Simulation summary

Compound, Case, Theory, Remark, Formation energy of the initial state from the neutral dangling bond and gas-phase NH3 [eV]
As_2O≡Ga• centre near the interface of Al2O3 on cation-terminated In0.5Ga0.5As(001), "0.5 Å into the In0.5Ga0.5As from interface 2, the lower cation-terminated (001) face of In0.5Ga0.5As against Al2O3, total charge 0, reaction: Ga• + NH3 → Ga-NH2 + H", r2SCAN meta-GGA, "one path at one site in one model; the released atom ends up bonded, not free; not checked against measurements", -0.87